DFT results

| compound | space group | case | method | remark | result |
|---|---|---|---|---|---|
| Si5C4Ge | R3m | at 12 GPa | PBEsol | doubtful: the cell's symmetry or starting geometry may have kept it from a lower structure | lattice constant a 3.035 Å; lattice constant c 41.59 Å; density 3.920 g/cm³; mean distance to the nearest neighbour 1.903 Å; shortest distance from Si to its first shell of neighbours 1.845 Å; longest distance from Si to its first shell of neighbours 1.877 Å |
| Ga2BiI | P3m1 | - | r2SCAN | doubtful: it includes the strain energy of another functional's geometry | formation energy -0.04 eV/atom |
| AuAg7 | Pmm2 | - | PBEsol | - | density of states within about 0.2 eV of the Fermi level 0.263 states/eV per atom |
| Hg4S3Te | P3m1 | - | r2SCAN+D3(BJ) | without LO-TO splitting | highest zone-center phonon 277 cm-1 |
| K2Fe4Zn2O7 | P4_2/mnm | - | PBE+U | - | magnetic moment 0.00 μB/atom |
| Ba3CaCr4O12 | P1 | - | PBE+U | - | formation energy -2.53 eV/atom |
| titanium(IV) oxybromide | P4/mmm | - | LDA | - | volume 23.2 Å³/atom |
| SrPbHf2O6 | P4/mmm | - | PBE | doubtful | electron effective mass 0.82 m_e |